{"compound": "Ga,V-codoped polar orthorhombic ZrO2 (Pca2₁) with 9.38% Ga and 9.38% V on the cation sites", "system": "stress-free, one quasi-random Zr26Ga3V3O64 cell", "method": "r2SCAN meta-GGA", "remark": "the polar phase is strongly distorted", "tr(ε^S)/3 (static, relative)": 40.7, "ε11^S (static, a = long axis)": 33.3, "κ along b (static, fixed strain)": 37.4, "static dielectric constant parallel to the polarization axis c at constant strain": 51.5}
{"compound": "tetragonal phase of HfO2 (space group P42/nmc) with N and H substituted on 3.12% and 3.12% of the anion sites, respectively", "system": "stress-free, Hf32O60N2H2 cell", "method": "HSE06 hybrid DFT", "remark": "the same calculation in r2SCAN+rVV10 missed its lab check; the tetragonal cell is distorted, and is tetragonal only on average; linear only in small fields; functionals disagree widely", "tr(ε^S)/3 (static, relative)": 41.3, "minimum principal static dielectric constant (clamped, constant strain)": 19.1, "intermediate principal static dielectric constant (strain-clamped)": 35.9, "highest principal static relative permittivity at constant strain": 68.9}
{"compound": "tetragonal P42/nmc HfO2 with Ho substituting 12.5% of the cation sites and charge-compensating vacancies on 3.12% of the O sites", "system": "stress-free, one quasi-random Hf28Ho4O62 cell", "method": "DFT (PBEsol)", "remark": "the same calculation in r2SCAN+rVV10 missed its lab check; the tetragonal cell is distorted, and is tetragonal only on average; the cell is held, and may deform if free", "tr(ε^S)/3 (static, relative)": 30.2, "minimum principal static dielectric constant (clamped, constant strain)": 28.0, "intermediate principal static dielectric constant (strain-clamped)": 30.4, "highest principal static relative permittivity at constant strain": 32.1}
{"compound": "tetragonal (P42/nmc) ZrO2 with Sc on 12.5% of the cation sites and compensating vacancies on 3.12% of the O sites", "system": "clamped to the polar phase's (001) plane at +2% biaxial strain, in its own lowest orientation, one quasi-random Zr28Sc4O62 cell", "method": "r2SCAN meta-GGA", "remark": "the same calculation in r2SCAN+rVV10 missed its lab check; the tetragonal cell is distorted, and is tetragonal only on average", "tr(ε^S)/3 (static, relative)": 18.4, "static ε^S33 in the film frame, with the fourfold axis in the film plane": 19.5, "minimum principal static dielectric constant (clamped, constant strain)": 15.1, "intermediate principal static dielectric constant (strain-clamped)": 19.9, "highest principal static relative permittivity at constant strain": 20.2}
{"compound": "vacancy-compensated Gd-doped Hf0.25Zr0.75O2 (monoclinic, P21/c) with 6.25% Gd on cation sites and 1.56% vacancies on O sites", "system": "stress-free, one quasi-random Zr23Hf7Gd2O63 cell", "method": "DFT-LDA", "tr(ε^S)/3 (static, relative)": 18.7, "minimum principal static dielectric constant (clamped, constant strain)": 15.7, "intermediate principal static dielectric constant (strain-clamped)": 19.2, "highest principal static relative permittivity at constant strain": 21.0}
{"compound": "Ge-Ti co-doped m-ZrO2 (P21/c), 6.25 cat% Ge and 6.25 cat% Ti", "system": "stress-free, one quasi-random Zr28Ge2Ti2O64 cell", "method": "r2SCAN meta-GGA", "tr(ε^S)/3 (static, relative)": 22.2, "minimum principal static dielectric constant (clamped, constant strain)": 17.9, "intermediate principal static dielectric constant (strain-clamped)": 23.3, "highest principal static relative permittivity at constant strain": 25.3}
{"compound": "tetragonal P42/nmc ZrO2 with Ga substituting 12.5% of the cation sites and charge-compensating vacancies on 3.12% of the O sites", "system": "clamped to the polar phase's (111) plane at 0% biaxial strain, in its own lowest orientation, one quasi-random Zr28Ga4O62 cell", "method": "r²SCAN+rVV10", "remark": "this method missed its lab check; the tetragonal cell is distorted, and is tetragonal only on average", "tr(ε^S)/3 (static, relative)": 29.9, "zero-frequency out-of-plane permittivity, strain-clamped, with the fourfold axis roughly 55° from the film normal": 26.1, "minimum principal static dielectric constant (clamped, constant strain)": 24.0, "intermediate principal static dielectric constant (strain-clamped)": 32.5, "highest principal static relative permittivity at constant strain": 33.0}
{"compound": "polar orthorhombic (Pca21) HfO2 with Y on 12.5% of the cation sites, Ge on 6.25% of the cation sites and compensating vacancies on 3.12% of the O sites", "system": "stress-free, one quasi-random Hf26Y4Ge2O62 cell", "method": "r²SCAN+rVV10", "tr(ε^S)/3 (static, relative)": 22.4, "ε11^S (static, a = long axis)": 19.0, "κ along b (static, fixed strain)": 22.6, "static dielectric constant parallel to the polarization axis c at constant strain": 25.7}
{"compound": "monoclinic (P21/c) ZrO2 with Sn on 6.25% of the cation sites", "system": "clamped to the polar phase's (111) plane at 0% biaxial strain, in its own lowest orientation, one quasi-random Zr30Sn2O64 cell", "method": "DFT (PBEsol)", "remark": "not checked against measurements; the monoclinic phase is strongly distorted", "tr(ε^S)/3 (static, relative)": 26.1, "clamped out-of-plane static permittivity, long axis ≈55° and twofold axis ≈55° from the film normal, normal within its acute angle": 22.9, "direction-averaged optical permittivity": 5.27, "minimum principal static dielectric constant (clamped, constant strain)": 17.5, "intermediate principal static dielectric constant (strain-clamped)": 24.8, "highest principal static relative permittivity at constant strain": 36.1}
{"compound": "Sc-P co-doped m-HfO2 (P21/c), 3.12 cat% Sc and 3.12 cat% P", "system": "stress-free, one quasi-random Hf30ScPO64 cell", "method": "DFT-LDA", "tr(ε^S)/3 (static, relative)": 17.0, "minimum principal static dielectric constant (clamped, constant strain)": 14.5, "intermediate principal static dielectric constant (strain-clamped)": 17.4, "highest principal static relative permittivity at constant strain": 19.1}
{"compound": "tetragonal (P42/nmc) HfO2 co-doped with 9.38 at.% Al and 9.38 at.% V (cation basis)", "system": "stress-free, one quasi-random Hf26Al3V3O64 cell", "method": "r²SCAN+rVV10", "remark": "this method missed its lab check; the tetragonal cell is distorted, and is tetragonal only on average", "tr(ε^S)/3 (static, relative)": 28.2, "minimum principal static dielectric constant (clamped, constant strain)": 17.7, "intermediate principal static dielectric constant (strain-clamped)": 25.9, "highest principal static relative permittivity at constant strain": 41.0}
{"compound": "Sn-substituted perovskite SrHfO3 (4 Sn on Hf sites per 8 formula units)", "system": "one quasi-random cell, stress-free, space group P-1, pseudocubic axes a ≤ b ≤ c, single domain at 0 K and fixed strain", "method": "r²SCAN+rVV10 with PBEsol's Born charges and ε∞", "remark": "this method missed its lab check", "mean static relative permittivity": 20.4, "static k-value in the a direction": 20.7, "static dielectric constant along b": 20.5, "static permittivity parallel to the c axis": 20.2}
{"compound": "Y,W-codoped polar orthorhombic HfO2 (Pca2₁) with 12.5% Y and 6.25% W on the cation sites", "system": "stress-free, one quasi-random Hf26Y4W2O64 cell", "method": "DFT-LDA", "tr(ε^S)/3 (static, relative)": 22.7, "ε11^S (static, a = long axis)": 19.8, "κ along b (static, fixed strain)": 25.6, "static dielectric constant parallel to the polarization axis c at constant strain": 22.8}
{"compound": "Si-Ti co-doped m-HfO2 (P21/c), 6.25 cat% Si and 6.25 cat% Ti", "system": "stress-free, one quasi-random Hf28Si2Ti2O64 cell", "method": "DFT-LDA", "remark": "a more distorted form of the stress-free monoclinic phase is lower", "tr(ε^S)/3 (static, relative)": 18.9, "minimum principal static dielectric constant (clamped, constant strain)": 15.6, "intermediate principal static dielectric constant (strain-clamped)": 19.2, "highest principal static relative permittivity at constant strain": 21.9}
{"compound": "rock-salt MgO:Ti,Li with 1 Ti_Mg and 2 Li_Mg in 16 formula units", "system": "lowest arrangement found, stress-free, space group I4/mmm, pseudocubic axes a ≤ b ≤ c, single domain at 0 K and fixed strain", "method": "DFT (PBEsol)", "remark": "the same calculation in r2SCAN+rVV10 missed its lab check; r2SCAN+rVV10 misses the rise in permittivity seen in real (Be,Mg)O films", "mean static relative permittivity": 13.7, "static k-value in the a direction": 13.6, "static dielectric constant along b": 13.7, "static permittivity parallel to the c axis": 13.7}
{"compound": "tetragonal (P42/nmc) ZrO2 co-doped with 3.12 at.% Ge and 3.12 at.% Ce (cation basis)", "system": "stress-free, one quasi-random Zr30GeCeO64 cell", "method": "r²SCAN+rVV10", "remark": "this method missed its lab check", "tr(ε^S)/3 (static, relative)": 41.4, "minimum principal static dielectric constant (clamped, constant strain)": 19.9, "intermediate principal static dielectric constant (strain-clamped)": 51.6, "highest principal static relative permittivity at constant strain": 52.6}
{"compound": "potassium-substituted perovskite BaTiO3 with 1 O vacancy, 2 K for Ba per 8 formula units", "system": "lowest arrangement found, stress-free, space group Cm, pseudocubic axes a ≤ b ≤ c, single domain at 0 K and fixed strain", "method": "r²SCAN+rVV10 with PBEsol's Born charges and ε∞", "remark": "this method missed its lab check; the cell is polar, so this may be a frozen ferroelectric's response", "mean static relative permittivity": 41.9, "static k-value in the a direction": 50.4, "static dielectric constant along b": 50.4, "static permittivity parallel to the c axis": 24.8}
{"compound": "tetragonal (P42/nmc) Hf0.5Zr0.5O2 co-doped with 6.25 at.% Ga and 6.25 at.% P (cation basis)", "system": "stress-free, one quasi-random Hf14Zr14Ga2P2O64 cell", "method": "r²SCAN+rVV10", "remark": "this method missed its lab check; the tetragonal cell is distorted, and is tetragonal only on average", "tr(ε^S)/3 (static, relative)": 29.1, "minimum principal static dielectric constant (clamped, constant strain)": 19.8, "intermediate principal static dielectric constant (strain-clamped)": 30.7, "highest principal static relative permittivity at constant strain": 36.7}
{"compound": "(Zn, Sb) co-doped rutile TiO2 with 1 Zn and 2 Sb on Ti sites in 16 formula units", "system": "lowest arrangement found, stress-free, space group P1, the ideal rutile cell's axes a ≤ b, single domain at 0 K and fixed strain", "method": "DFT (PBEsol)", "remark": "the same calculation in r2SCAN+rVV10 missed its lab check; the rutile cell can't hold a distortion that may lower it; a very soft mode makes the permittivity uncertain along one axis; functionals disagree on whether it's polar; the cell is polar, so this may be a frozen ferroelectric's response; undoped rutile TiO2 comes out much too soft", "mean static relative permittivity": 217, "static k-value in the a direction": 99.7, "static dielectric constant along b": 101, "static permittivity parallel to the c axis": 451}
{"compound": "perovskite-type BaTiO3", "system": "(001) film clamped to the lattice of LaNiO3, space group P4mm, pseudocubic axes a ≤ b, single domain at 0 K and fixed strain", "method": "DFT-LDA", "remark": "the same calculation in r2SCAN+rVV10 missed its lab check; the cell is polar, so this may be a frozen ferroelectric's response", "mean static relative permittivity": 32.0, "static dielectric constant εs normal to the film plane": 17.2, "static k-value in the a direction": 39.4, "static dielectric constant along b": 39.4, "static permittivity parallel to the c axis": 17.2}
{"compound": "tetragonal (P42/nmc) ZrO2 co-doped with 3.12 at.% Ga and 3.12 at.% V (cation basis)", "system": "stress-free, one quasi-random Zr30GaVO64 cell", "method": "DFT-LDA", "remark": "the same calculation in r2SCAN+rVV10 missed its lab check", "tr(ε^S)/3 (static, relative)": 36.3, "minimum principal static dielectric constant (clamped, constant strain)": 23.2, "intermediate principal static dielectric constant (strain-clamped)": 40.0, "highest principal static relative permittivity at constant strain": 45.7}
{"compound": "Si-doped tetragonal Hf0.75Zr0.25O2 (P42/nmc) with 3.12% of the cation sites substituted", "system": "stress-free, one quasi-random Hf23Zr8SiO64 cell", "method": "r2SCAN meta-GGA", "remark": "the same calculation in r2SCAN+rVV10 missed its lab check; the tetragonal cell is distorted, and is tetragonal only on average; functionals disagree widely", "tr(ε^S)/3 (static, relative)": 30.0, "minimum principal static dielectric constant (clamped, constant strain)": 18.4, "intermediate principal static dielectric constant (strain-clamped)": 33.5, "highest principal static relative permittivity at constant strain": 38.0}
{"compound": "rutile TiO2 with 1 In for Ti and 1 Sb for Ti in 16 formula units", "system": "lowest arrangement found, stress-free, space group P1, the ideal rutile cell's axes a ≤ b, single domain at 0 K and fixed strain", "method": "r²SCAN+rVV10 with PBEsol's Born charges and ε∞", "remark": "this method missed its lab check; the rutile cell can't hold a distortion that may lower it; functionals disagree over twofold along one direction; functionals disagree on whether it's polar; the cell is polar, so this may be a frozen ferroelectric's response; undoped rutile TiO2 comes out much too soft", "mean static relative permittivity": 320, "static k-value in the a direction": 230, "static dielectric constant along b": 241, "static permittivity parallel to the c axis": 488}
{"compound": "rock-salt MgO with 2 Li for Mg and 2 F for O in 16 formula units", "system": "lowest arrangement found, stress-free, space group Fmmm, pseudocubic axes a ≤ b ≤ c, single domain at 0 K and fixed strain", "method": "DFT (PBEsol)", "remark": "the same calculation in r2SCAN+rVV10 missed its lab check; r2SCAN+rVV10 misses the rise in permittivity seen in real (Be,Mg)O films", "mean static relative permittivity": 10.0, "static k-value in the a direction": 10.4, "static dielectric constant along b": 9.88, "static permittivity parallel to the c axis": 9.88}